Simulation summary

Calculations on VPd₃Ni₂Ge₃ (space group Amm2, #38) with SevenNet-l3i5 (machine-learned potential) (remark: doubtful: it relaxed to a cell whose proportions differ from the given one's by over 8%) yield a formation energy of -0.38 eV/atom. Calculations on the (100) surface of SiO2 (space group P21) (13.1 Å film) with DFT (PBE) (remark: doubtful: it includes the strain energy of another functional's geometry) yield a surface energy of 1.75 J/m2. Experiment gives SiO2 (phase not stated) a mean surface energy of 0.3 J/m². Calculations on TaNbP2 (space group Pc) with PET-MAD-S 1.6+D3(BJ) (machine-learned potential) yield a shear modulus (Hill average) of 102.8 GPa, a Young's modulus (Hill average) of 257.3 GPa, a highest zone-centre vibration of the computed cell of 390.4 cm⁻¹ and an energy of mixing from NbP and TaP in the I41md structure of -0.677 meV/atom. Calculations on Cd at the In position (site 2 of 4) in In₇As₄Sb₃ (space group P1, #1) (substituted fraction x = 1/14) with DFT (r2SCAN) yield a substitution energy of 0.73 eV. With DFT (PBE), we obtain for ZrTi3VN5 (space group I4mm) a magnetic moment of 0.07 μB/atom. With DFT (PBE), we obtain for a neutral Cd vacancy in CdZn3S2Se2 (space group P3m1) (32-atom cell) (remark: doubtful: the moment doesn't fit the electron count, so bands are partly filled on this k-mesh) a theoretical widest gap near the Fermi level of 1.339 eV and a theoretical gap between filled and empty levels of 0.000 eV. Calculations on a neutral vacant Al site in MoAlB MAB phase (space group Cmcm, #63) (30-atom supercell, elemental reference states) with DFT (r2SCAN) yield a formation energy of 1.52 eV. Calculations on a tetragonal zirconium trialuminide(100) slab (film thickness 10.0 Å) with DFT (r2SCAN) yield a density of states within about 0.2 eV of the Fermi level of 0.389 states/eV per atom.